Q: What does transition-state theory on HSE06-D3(BJ)//r2SCAN+rVV10 give for the reaction MoCl5 → MoCl4* + Cl* on hydroxylated (1̄11) surface of monoclinic HfO₂ with terminal and bridging OH coverages of 2.3 and 2.3 nm⁻², respectively (1.31 nm² supercell, gas pressure 10 Pa) (remark: r2SCAN+rVV10 missed its lab check on sticking probabilities; a higher saddle may lie on the way; an unconfirmed saddle; from a constrained structure, not a true saddle; other bonds change too; the saddle covers only part of the step; the saddle may be that of another motion)?
A: The log10 of the backward rate constant (s⁻¹) at 250 °C is 4.9.

Q: What does transition-state theory on optB88-vdW//r2SCAN+rVV10 give for TiBr4 adsorbed on bare TiN(100) (1.16 nm² cell) (remark: not checked against measurements)?
A: The Arrhenius activation energy for molecular desorption (250 °C) is 3.83 eV, the log10 of the rate coefficient for molecular desorption in s⁻¹ at 150 °C is -27.4, the log10 of the rate coefficient for molecular desorption in s⁻¹ at 250 °C is -18.7, the log10 of the rate coefficient for molecular desorption in s⁻¹ at 350 °C is -12.7 and the log10 of the rate coefficient for molecular desorption in s⁻¹ at 450 °C is -8.5.